At the r2SCAN level, an O atom (bonded to 3 In and 1 Zn; 2.99 Å from the defect) at an O vacancy with one H 2.7 Å away (charge -1; as H on metal; the missing O was bonded to 2 In and 1 Ga; the metals nearest to the vacant site are In at 1.5 Å, Ga at 1.7 Å, In at 2.9 Å, Zn at 3.2 Å and In at 3.3 Å) in non-crystalline In–Ga–Zn oxide with [In]:[Ga]:[Zn] = 3:1:1 (remark: such values missed their lab check; a learned potential made the glass; metals trap two of the electrons, and in HSE06 such forms are almost never as stable as charge +1; includes a lasting rearrangement of the glass) shows a C_Q (e²qQ/h) of ¹⁷O of -3.56 MHz and a η (EFG) of 0.73. According to HSE06 on r2SCAN geometries, an O atom (bonded to 2 In and 1 Zn; 2.88 Å from the defect) at an O vacancy holding one H (charge -1; as H on metal; the missing O was bonded to 4 In; nearest metals In at 1.8 Å, In at 2.1 Å, In at 2.5 Å, In at 2.5 Å and Ga at 3.4 Å) in non-crystalline In–Ga–Zn oxide with [In]:[Ga]:[Zn] = 4:1:1 (remark: such values missed their lab check; a learned potential made the glass; it may ionize in a larger cell; metals trap two of the electrons, and in HSE06 such forms are almost never as stable as charge +1) has a C_Q (e²qQ/h) of ¹⁷O of 4.75 MHz. At the r2SCAN level, an O atom (bonded to 1 In and 2 Zn; to 1 In and 3 Zn without the defect; 2.84 Å from the defect) at interstitial H (charge -1; as H on metal; nearest metals Zn at 1.6 Å, Zn at 1.7 Å, In at 3.0 Å, Zn at 3.0 Å and In at 3.1 Å) in amorphous InZnO_x (In/Zn = 1/3) (remark: such values missed their lab check; a learned potential made the glass; the structure isn't a minimum in HSE06; usually not the lowest form at this charge; the sign means little, as η is near 1) shows a C_Q (e²qQ/h) of ¹⁷O of 0.97 MHz and a η (EFG) of 0.95. According to LAK on r2SCAN geometries, an O atom (bonded to 2 In and 2 Zn; 2.41 Å from the defect) at an O vacancy (charge +2; the missing O was bonded to 2 In and 2 Zn; nearest metals Zn at 2.4 Å, In at 2.5 Å, Zn at 2.7 Å, In at 2.8 Å and Zn at 2.9 Å) in amorphous InZnO_x (In/Zn = 1/1) (remark: such values missed their lab check; a learned potential made the glass) has a C_Q (e²qQ/h) of ¹⁷O of 2.88 MHz. According to LAK on r2SCAN geometries, an O atom (bonded to 2 Ga and 1 Zn; 3.17 Å from the defect) at an O vacancy with one H 3.5 Å away (charge -1; as H on metal; the missing O was bonded to 1 In and 2 Ga; the metals nearest to the vacant site are In at 1.5 Å, Ga at 1.7 Å, In at 2.6 Å, Ga at 2.9 Å and Ga at 3.2 Å) in amorphous In-Ga-Zn oxide (In:Ga:Zn = 1:2:1) (remark: such values missed their lab check; a learned potential made the glass; metals trap two of the electrons, and in HSE06 such forms are almost never as stable as charge +1) has a C_Q (e²qQ/h) of ¹⁷O of 3.43 MHz. According to r2SCAN, an O atom (bonded to 2 Ga and 1 Zn; 2.54 Å from the defect) at interstitial H (charge -1; as a hydroxyl; nearest metals Ga at 2.5 Å, Zn at 2.5 Å, Ga at 2.6 Å, Ga at 2.7 Å and Ga at 2.9 Å) in amorphous Ga-Zn oxide (Ga:Zn = 5:1) (remark: such values missed their lab check; a learned potential made the glass; metals trap two of the electrons) has a C_Q (e²qQ/h) of ¹⁷O of 5.09 MHz and a η (EFG) of 0.43. At the r2SCAN level, an O atom (bonded to 1 Ga and 2 Zn; 3.59 Å from the defect) at an O vacancy holding one H (charge -1; as H on metal; the missing O was bonded to 4 Zn; nearest metals Zn at 1.6 Å, Zn at 1.8 Å, Zn at 2.1 Å, Zn at 2.3 Å and Zn at 3.1 Å) in amorphous GaZnO_x (Ga/Zn = 1/5) (remark: such values missed their lab check; a learned potential made the glass; it may ionize in a larger cell; metals trap two of the electrons, and in HSE06 such forms are almost never as stable as charge +1) shows a C_Q (e²qQ/h) of ¹⁷O of 4.98 MHz and a η (EFG) of 0.45. At the r2SCAN with semicore states level, an O atom (bonded to 2 In and 1 Ga at 1.83 to 2.15 Å) (the higher in coupling of 2 such) in amorphous In-Ga-Zn oxide (In:Ga:Zn = 2:1:2) (defect-free, quenched sample 7) (remark: such values missed their lab check; a learned potential made the glass) shows a C_Q (e²qQ/h) of ¹⁷O of 5.65 MHz.